Computed values

rhombohedral potassium silver bismuth phosphide (K₃Ag₃BiP) (#160)
functional: PBEsol
calculated band gap: 1.07 eV